DFT results

At the RPBE level, Zr at the Cu(111)/TiN(111) coincidence interface with Ti-terminated TiN (areal solute density 1/0.66 nm⁻², commensurate 4:3 surface cells, θ = 30°, ε(TiN) = -2.4%, -2.4%) (remark: the same calculation in r2SCAN missed its lab check; an idealized interface, with no sites tried inside the TiN; the conductor would break within itself first) shows a Rice-Wang change in work of separation per solute atom, solute on the TiN fracture surface (negative if embrittling) of 0.75 eV.
At the ωB97X-D3(BJ) level, gaseous GaMe3(NHMe2)⁺ (doublet, cation of: (dimethylamine)trimethylgallium) shows a shortest Ga–C bond length (central atom to ligand) of 1.947 Å, a longest center-to-ligand Ga–C distance of 2.420 Å, a gallium–nitrogen distance of 2.067 Å, a θ_min(C–Ga–C) of 97 deg, a largest ∠C–Ga–C of 140 deg and a smallest angle between Ga–C and Ga–N bonds at the same Ga atom of 98 deg.
According to r²SCAN + T-matrix and Boltzmann transport, As_Al in wurtzite AlN (P6₃mc, no. 186) (isotropic average, with 1e20 neutral defects per cm³) (remark: this method missed its lab check) has a phonon thermal conductivity at 200 K of 165 W/(m·K), a phonon thermal conductivity at 400 K of 96.1 W/(m·K) and a phonon thermal conductivity at 600 K of 71.0 W/(m·K).
At the rev-vdW-DF2 level, CHCHCO(ads) → CCHCO(ads) + H(ads) on the Ni(111) surface shows a transition-state C–H bond length for the bond being broken of 1.78 Å, a magnitude of the imaginary vibrational wavenumber at the saddle point, slab kept rigid of 712 1/cm, a net Bader charge of the adsorbate at the transition state of -0.87 e and a ZPVE correction to the forward barrier height of -0.13 eV.
At the r²SCAN+rVV10 level, an isolated TiO₂(001) slab of 2 cation layers cleaved from bulk anatase (I41/amd) (adsorbate-free) (remark: not checked against measurements) shows an effective CN in cation plane 1, numbered from the surface inward and averaged over both faces of 4.0.
According to DFT-LDA, rutile-structured TiO₂ ((100) film clamped to the lattice of RhO2, space group Pnn2, the ideal rutile cell's axes) (remark: the same calculation in r2SCAN+rVV10 missed its lab check; the cell is polar, so this may be a frozen ferroelectric's response; r2SCAN+rVV10 missed a lab check of how strain shifts anatase's soft mode; undoped rutile TiO2 comes out much too soft) has an a-axis soft-mode frequency of 153 1/cm, a soft phonon frequency for polarization along b of 164 1/cm, a polar soft-mode frequency ω_SM along c of 186 1/cm, a fractional soft-mode contribution to ε_ion along a of 0.94, a b-axis soft-mode contribution normalized to the b-axis ionic dielectric constant of 0.93 and a soft-mode share of the c-axis lattice permittivity of 0.99.
According to HSE06-D3(BJ)//r²SCAN+rVV10 with a ωB97M-V cluster correction, the etch step (*Ge)2(*GeH)GeH + HF(g) → (*Ge)2GeHF + *GeH2 (HF breaking the Ge-Ge dimer bond) on Ge(100)(2×1) with two H atoms per dimer (one on each Ge) (simulation cell of 1.28 nm²) (remark: r2SCAN+rVV10 missed its lab check on barriers) has a reaction barrier measured from the adsorbed initial state of 1.52 eV, a saddle-point energy relative to the separated-reactant asymptote of 1.38 eV and a reverse activation energy of 1.74 eV.
According to r²SCAN+rVV10 on rev-vdW-DF2 geometries, one Mo atom on free-standing monolayer 1H-TaS2 with O in place of one S of the upper face (remark: not checked against measurements; from below, a trap on the path costs more to leave; noisy, as this method makes the sheet falsely magnetic) has a through-layer migration barrier for an atom landing on the upper face, relative to its landing site of 2.70 eV and an out-of-plane diffusion barrier across the sheet from the bottom side, from the landing site of 2.48 eV.
According to optB88-vdW//r²SCAN+rVV10, the reaction CH3S* + H* → MeSH at a full inhibitor layer of methanethiol (bound by MeSH + OH* → CH3S* + H2O; 4.5 per nm²) on amorphous Al2O3 with 7.2 OH per nm² (1.11 nm² cell) (remark: r2SCAN+rVV10 missed its lab check on layers' densities and losses; an unconfirmed saddle; one patch of a glass that a learned potential made; the slab has a lower form) has an activation energy E_a of 0.91 eV.
At the r²SCAN-D4/SMD//B3LYP-D4 level, the aqueous cleavage of the Si-N bond of Si(OSiH3)3-NHSiH3 (a cluster model of silicon oxynitride) by water (helped by H3PO4) (3 further explicit waters, etchant at 1 mol/L, associative path) (remark: this method missed its lab check) shows a ΔG(separated reactants → reactant complex) at 25 °C of 24.6 kJ mol⁻¹, a Gibbs free energy of the first transition state (Si-O bond formation) relative to the separated reactants at 25 °C of 64.6 kJ mol⁻¹, a ΔG(INT1, adduct) at 25 °C relative to separated reactants of 43.8 kJ mol⁻¹, a Gibbs free energy of the second transition state (H transfer) relative to the separated reactants at 25 °C of 44.2 kJ mol⁻¹, a G_rel of intermediate 2 (adduct, 25 °C, reference: reactants at infinite separation) of 17.8 kJ mol⁻¹ and a free energy of the third transition state (Si-N bond breaking) with respect to the isolated reactants at 25 °C of 26.8 kJ mol⁻¹.
According to DFT-LDA, rutile TiO2 with 2 Y for Ti and 2 Cl for O in 8 formula units (lowest arrangement found, stress-free, space group Imma, the ideal rutile cell's axes a ≤ b, single domain at 0 K and fixed strain) (remark: the same calculation in r2SCAN+rVV10 missed its lab check; undoped rutile TiO2 comes out much too soft) has a static relative permittivity ε_r (lowest principal value) of 26.2, a median eigenvalue of the static permittivity tensor ε_s of 36.6 and a static relative permittivity ε_r (maximum principal value) of 83.5.
At the scalar-relativistic LDA level, a two-atom system of uncharged Re and Pb in free space (lowest-energy state found, with respect to the isolated atoms) (remark: not checked against measurements; lacks spin-orbit coupling, which matters here) shows an energy relative to the separated atoms at R = 1.2 Å of 144.9 eV, an energy relative to the separated atoms at R = 1.3 Å of 94.52 eV, an energy relative to the separated atoms at R = 1.4 Å of 61.83 eV, an energy relative to the separated atoms at R = 1.5 Å of 40.02 eV, an energy relative to the separated atoms at R = 1.6 Å of 25.60 eV and an energy relative to the separated atoms at R = 1.8 Å of 8.708 eV.
According to HSE, AlPtZr (P6̄2c, no. 190) (r2SCAN-relaxed structure) has an average carrier speed at the Fermi level of 2.40 ×10⁵ m/s.
According to DD-PBE0 on HSE06 geometries, Zn_Si in 4H-SiC (P6₃mc, no. 186) (4H, q = 0, S = 1, Si(h) site, approx. Cs symmetry) (remark: such values missed their lab check; not corrected for spin contamination; values under 150 MHz may be the supercell's) has a D_SS of 1796 MHz and an absolute value of the rhombic ZFS parameter E (spin-spin part) of 16 MHz.
At the RPBE//r²SCAN+rVV10 level, the etch step (*Si)GeHF2 → *SiH + GeF2(g) (GeF2 leaving) on Si(111) covered by 1 ML H (one per top Si atom) (surface area of 1.15 nm² per cell) (remark: not checked against measurements) shows a reaction energy with the products still adsorbed of 0.20 eV.
At the HSE06 on r²SCAN geometries level, an O atom (neighbours Zn at 2.01 Å (which has 4 O), In at 2.17 Å (6 O), In at 2.18 Å (5 O), In at 2.32 Å (6 O); 2.54 Å from the defect) at interstitial H (charge 0; as H on metal; nearest metals Zn at 1.7 Å, In at 2.3 Å, Zn at 2.4 Å, Zn at 2.6 Å and In at 3.2 Å) in amorphous In-Zn mixed oxide with a molar In-to-Zn ratio of 2:1 (remark: a learned potential made the glass; the structure isn't a minimum in HSE06; this form is never the stable one in HSE06) shows an isotropic hyperfine interaction constant of the ¹⁷O nucleus of -23.9 MHz, a principal ¹⁷O HFCC (smallest in magnitude) of -0.7 MHz, a ¹⁷O hyperfine principal value (intermediate in magnitude) of -0.9 MHz and a ¹⁷O hyperfine tensor eigenvalue of greatest magnitude of -70.2 MHz.
According to optB88-vdW//rev-vdW-DF2, CH₂ICH adsorbed on the Ru(0001) surface (remark: the same calculation in rev-vdW-DF2 missed its lab check; some starts fell apart, so it may be short-lived) has a formation energy relative to CH₄(g), HI(g) and H₂(g) of 0.76 eV.
According to transition-state theory on ωB97M-V//PBE0-D3(BJ), the gas-phase reaction Ga(OMe)3 + H2S → Ga(OMe)2(SH) + MeOH (remark: not checked against measurements; the reactants first form a complex; the barrier from the reactants' complex may be much higher) has a log10 of the pseudo-first-order rate constant in s⁻¹ at 100 Pa of co-reactant and 200 °C of 3.8, a log10 of the pseudo-first-order rate constant in s⁻¹ at 100 Pa of co-reactant and 300 °C of 3.6 and a log10 of the pseudo-first-order rate constant in s⁻¹ at 100 Pa of co-reactant and 400 °C of 3.4.
At the r²SCAN+rVV10 with PBEsol's Born charges and ε∞ level, a rutile cell of 12 TiO₂ formula units with 2 Ti replaced with In and 1 O atom removed (lowest arrangement found, stress-free, space group Pm, the ideal rutile cell's axes a ≤ b, single domain at 0 K and fixed strain) (remark: this method missed its lab check; the rutile cell can't hold a distortion that may lower it; the cell is polar, so this may be a frozen ferroelectric's response; undoped rutile TiO2 comes out much too soft) shows a static relative permittivity ε_r (lowest principal value) of 25.4, a median eigenvalue of the static permittivity tensor ε_s of 69.6 and a static relative permittivity ε_r (maximum principal value) of 76.0.
According to r²SCAN, H migration by the interstitial mechanism in wurtzite BeO (P63mc) (path: the lowest for long-range travel within one plane, charge +1) (remark: a rival form or path lies close; not checked against measurements) has an E_m(ΔV/V_0 = -1.5%, hydrostatic strain) of 0.670 eV, an E_m(ΔV/V_0 = +1.5%, hydrostatic strain) of 0.737 eV, a migration energy at -2% biaxial strain in the (001) plane of 0.636 eV, a migration energy at +2% biaxial strain in the (001) plane of 0.747 eV, a migration energy at -1% strain under uniaxial stress along [100], most favorable orientation of 0.651 eV and a migration energy at +1% strain under uniaxial stress along [100], most favorable orientation of 0.694 eV.
At the B3LYP-D4/C-PCM with no outer waters level, WO(OH)₄(H₂O)⁻ (aq) (distorted octahedral, S = 1/2) shows a W–O(oxo) bond distance of 1.738 Å, a length of the W–O(H) bond of 2.002 Å and a tungsten–water bond length of 2.674 Å.
At the HSE06-D3(BJ)//r²SCAN+rVV10 level, the reaction O-H* + InCp → O-In* + CpH (InCp = (cyclopentadienyl)indium) at a full inhibitor layer of (dimethylamino)trimethylsilane (bound by SiMe3(NMe2) + H* → SiC3H9* + C2H7N; 2.8 per nm²) on amorphous SiO₂ surface bearing 4.1 OH groups per nm² (A = 1.45 nm² per cell) (remark: not checked against measurements; one patch of a glass that a learned potential made; the slab has a lower form) shows a ΔE‡ relative to the separated reactants of 1.10 eV, an energy barrier with respect to the adsorbed state of 1.58 eV, an increase in TS energy caused by the inhibitor, relative to the uninhibited surface, each at its best site of 1.15 eV, a final-state energy with products adsorbed, relative to reactants at infinite separation of -0.20 eV and a net reaction energy with reactants and products at infinite separation of 0.13 eV.
According to r²SCAN+rVV10//rev-vdW-DF2, SiHI* → SiI* + H* on the Si-terminated CoSi₂(111) surface (remark: not checked against measurements) has a reaction energy for separately adsorbed reactants and products of -0.40 eV.
At the harmonic transition-state theory on optB88-vdW//rev-vdW-DF2 level, the reaction Rh(PF3)* → Rh* + PF3* on Rh(111) precovered with 3.0 PF3 per nm² (1.01 nm² cell) (remark: the same calculation in rev-vdW-DF2 missed its lab check on clean surfaces' barriers; the layer rearranges into a higher form than its reference, and a lower one may exist; no saddle, and the path may rise further) shows a log10 of the forward rate coefficient in s⁻¹ at 200 °C of 7.5, a log10 of the forward rate coefficient in s⁻¹ at 300 °C of 8.3, a log10 of the forward rate coefficient in s⁻¹ at 400 °C of 8.9 and a log10 of the backward rate constant in site⁻¹ s⁻¹ at 300 °C and unit coverages of 7.6.
At the r²SCAN level, polar orthorhombic (Pca21) Hf0.5Zr0.5O2 with Ge on 6.25% of the cation sites ((001) film at -2% biaxial strain, one quasi-random Hf15Zr15Ge2O64 cell) (remark: not checked against measurements) shows an a-axis lattice constant of 5.196 Å, a unit-cell parameter b of 4.928 Å and a c-axis lattice parameter of 5.126 Å.
According to HSE06 (partly with r²SCAN force constants) + T-matrix and Boltzmann transport, Gd on C's site in C (Fd-3m) (charge -1, no free-carrier scattering, 1e20 defects/cm³) (remark: the same calculation in r2SCAN missed its lab check on dopants that give free carriers; from a small supercell, whose images affect the defect strongly) has a mean phonon-defect scattering rate at 4 THz (mass perturbation only) of 14 ns⁻¹, a mean phonon-defect scattering rate at 6 THz (mass perturbation only) of 570 ns⁻¹, a mean phonon-defect scattering rate at 8 THz (mass perturbation only) of 440 ns⁻¹, a mean phonon-defect scattering rate at 12 THz (mass perturbation only) of 86 ns⁻¹, a mean phonon-defect scattering rate at 16 THz (mass perturbation only) of 57 ns⁻¹ and a mean phonon-defect scattering rate at 24 THz (mass perturbation only) of 75 ns⁻¹.
According to HSE, Sn_As in zinc-blende InAs (defect charge of -1) has a direction-independent on-site spring constant k of tin of 10.5 eV/Å².
At the r²SCAN+rVV10 level, a single Mo adatom on Cu(110) under 3% of biaxial compression (remark: the adatom is metastable, as it's lower once it enters or rearranges the surface; the adatom is partly embedded, or the surface buckles under it) shows a shortest adatom–Cu bond length at the global-minimum site of 2.53 Å, a h_ad at the global-minimum site (zero at the clean surface's outermost atom) of 0.86 Å, a Bader charge at the most stable site of 0.45 e and an abs(m_s) of the adatom from Hirshfeld partitioning, lowest-energy adsorption site of 3.00 μ_B.
At the CCSD(T)//ωB97X-D3(BJ) level, the dissociative attachment process e + AsHF₂ → H + AsF₂⁻ in the gas phase (remark: not checked against measurements) shows a minimum energy thermochemically required for the reaction at 0 K of 1.73 eV.
At the DD-RSH-CAM level, Ga on In's site in zinc-blende InSb (F-43m) (remark: this method missed its lab check) shows a stable dopant charge state q (the only one) of 0.00 e.
At the r²SCAN+rVV10 level, the reaction Hf(NMe2)4 → HfC8H24N4(H)* (in which the surface's O-H bond parts, with what it took from the surface in brackets; Hf(NMe2)4 = tetrakis(dimethylamido)hafnium) at a full inhibitor layer of ethanethiol (bound by EtSH + OH* → C2H5S* + H2O; 3.3 per nm²) on amorphous HfO2 with 6.7 OH per nm² (1.19 nm² cell) (remark: an unconfirmed saddle; one patch of a glass that a learned potential made) shows a N–H distance of the forming or breaking bond in the activated complex of 1.60 Å and an O–H distance of the forming or breaking bond in the activated complex of 1.08 Å.
At the PBEsol ΔSCF on r²SCAN+rVV10 geometries level, an Al atom (in C2H6Al; bonded to 2 C, and to 2 Ru of the surface) of reacted AlHMe2 (split into C2H6Al (on Ru) and H (on Ru)) on clean RuAl(110) (adsorption density 1.00 nm⁻²) (remark: its lab check passed, but had no case like this; its calibration, in a metal, may not carry over; other products may be lower) shows an E_B(Al 2p3/2) (E_F = 0, calibrated to one experimental line) of 72.66 eV.